DFT results

Compound, Symmetry, System, Method, dNN(Nb–Se) at q = 0 [Å], off-center displacement of Nb (charge state 0) [Å]
ordered Mg₀.₅Zn₀.₅Se, "P4̄m2, tetragonal", "zinc-site niobium, alloy with an ordered atomic arrangement", DD-RSH-CAM, 2.61, 0.13